| Compound | Case | Method | Remark | ε(+4/+2) − E<sub>VBM</sub>, Al<sub>0.25</sub>Ga<sub>0.75</sub>N [eV] | ε(+2/0) − E<sub>VBM</sub>, Al<sub>0.25</sub>Ga<sub>0.75</sub>N [eV] |
|---|---|---|---|---|---|
| nitrogen vacancy with an added hydrogen atom near the interface of Si<sub>3</sub>N<sub>4</sub> deposited on the polar faces of Al<sub>0.25</sub>Ga<sub>0.75</sub>N | a-Si<sub>3</sub>N<sub>4</sub>, 1.2 Å from interface 1 on metal-polar Al<sub>0.25</sub>Ga<sub>0.75</sub>N(0001) | HISS | one site in one model; the passivant doesn't stay bonded at the defect; its depth differs with its charge; the same calculation in HSE06 missed its lab check | 1.03 | 2.66 |